Calculated properties

formula; space group; method; result
tetragonal SnRhNiLaP; P4/nmm, #129; r²SCAN; N(E_F) including spin-orbit coupling 0.56 per eV per atom
tetragonal Sn3InCu4La2; P-4m2, #115; r²SCAN; N(E_F) including spin-orbit coupling 0.38 per eV per atom
tetragonal Ga3AuAg4; I4/mmm, #139; r²SCAN; N(E_F) including spin-orbit coupling 0.30 per eV per atom
cubic SnMoNb6; Pm-3, #200; r²SCAN; N(E_F) including spin-orbit coupling 0.64 per eV per atom
tetragonal Bi8Ni3Ca4; P-4m2, #115; r²SCAN+rVV10; N(E_F) including spin-orbit coupling 0.62 per eV per atom
tetragonal AuCuZr2; P4mm, #99; r²SCAN; N(E_F) including spin-orbit coupling 0.54 per eV per atom
monoclinic AuSr3Ge3; C2/m, #12; r²SCAN; N(E_F) including spin-orbit coupling 0.31 per eV per atom
orthorhombic Ba5Sb9; Fdd2, #43; r²SCAN+rVV10; N(E_F) including spin-orbit coupling 0.29 per eV per atom
CrTiVTe4; Cm; r²SCAN; N(E_F) including spin-orbit coupling 0.27 per eV per atom
rhombohedral NpU3Cs3S8; R-3m, #166; r²SCAN+rVV10; N(E_F) including spin-orbit coupling 0.27 per eV per atom
trigonal PtCo2Sb6; P-31m, #162; r²SCAN; N(E_F) including spin-orbit coupling 0.48 per eV per atom
MnPt6Zn5; Cmmm; r²SCAN; "N(E_F) including spin-orbit coupling 0.24 per eV per atom; cohesive energy E_c including the spin-orbit interaction 4.07 eV/atom"
tetragonal Pt4Ni5; I4/mmm, #139; r²SCAN; "N(E_F) including spin-orbit coupling 1.09 per eV per atom; cohesive energy E_c including the spin-orbit interaction 4.88 eV/atom"
tetragonal Bi2CuY; P4/nmm, #129; r²SCAN+rVV10; N(E_F) including spin-orbit coupling 0.30 per eV per atom
orthorhombic PtPdRhZr; Pmmm, #47; r²SCAN; N(E_F) including spin-orbit coupling 0.83 per eV per atom
La2HfFe9; R-3m; r²SCAN; "N(E_F) including spin-orbit coupling 0.76 per eV per atom; cohesive energy E_c including the spin-orbit interaction 4.47 eV/atom"
Pt2CuSn4; R-3m; r²SCAN; N(E_F) including spin-orbit coupling 0.34 per eV per atom
tetragonal SnGaAg2La; P4/nmm, #129; r²SCAN; N(E_F) including spin-orbit coupling 0.37 per eV per atom
cubic Mn2FrF6; Fd-3m, #227; r²SCAN+U; N(E_F) including spin-orbit coupling 0.18 per eV per atom
tetragonal Cu2Pt2Y; I4/mmm, #139; r²SCAN; "N(E_F) including spin-orbit coupling 0.31 per eV per atom; cohesive energy E_c including the spin-orbit interaction 5.04 eV/atom"
tetragonal Pd2EuSb2; P4/nmm, #129; r²SCAN; N(E_F) including spin-orbit coupling 0.77 per eV per atom
orthorhombic Pt3Sr4P; Pmm2, #25; r²SCAN; N(E_F) including spin-orbit coupling 0.30 per eV per atom
trigonal NbBaTeO6; P-31c, #163; r²SCAN; N(E_F) including spin-orbit coupling 0.24 per eV per atom
tetragonal SnRhNiLaSb; P4/nmm, #129; r²SCAN; N(E_F) including spin-orbit coupling 0.72 per eV per atom